formula  theory  Ta-Si distance (new bond in the first product) [Å]  Ta-Si Mayer bond order (new bond in the first product)  Hirshfeld charge on the Ta in the first product [e]  H-N distance (new bond in the second product) [Å]  H-N Mayer bond order (new bond in the second product)
gas-phase silylation reaction Ta((CH₃)₃CN)(N(CH₃)₂)3 + SiHCl₃ → Ta((CH₃)₃CN)(N(CH₃)₂)2(SiCl₃) + HN(CH₃)₂  ωB97X-D3(BJ)  2.58  0.85  0.55  1.01  0.98